Calculations on N at the O position in magnesium oxide (MgO) (Fm-3m) with HSE06 yield a ZPL position for electron capture by a center of charge 0 of 4.08 eV, a Franck–Condon relaxation energy on electron trapping by the 0 charge state of 1.31 eV, an average phonon energy for electron capture in charge state 0 of 71 meV, a lower bound on the Huang–Rhys factor S for electron capture in charge state 0 of 18.3, a classical barrier for nonradiative electron capture in the 0 charge state of 1.47 eV and an Eem (radiative e⁻ capture, initial charge 0) of 2.77 eV.
Calculations on N at the S position in AgMg2GaS4 (silver magnesium gallium sulfide) (I-42m) with r2SCAN with HSE06 band edges (remark: further charges may be stable) yield an unpaired-electron count n_unp at a net charge of 0 of 1 and an unpaired-electron count n_unp at a net charge of -1 of 0.00.
Calculations on a neutral Al vacancy in LaPdAl3 (I4mm) (site 2a at 0 0 0.59, Al-rich) with r2SCAN yield an E_f (unrelaxed) of 2.18 eV and a total magnetic moment change ΔM of 0.0 Bohr magnetons.
With r2SCAN, we obtain for a (0001) slab of PrVGe3 (praseodymium vanadium germanide) (P63/mmc) (terminated by half a plane of V over PrGe3) a mean of the two principal surface stresses (tension positive) of 0.2 N/m.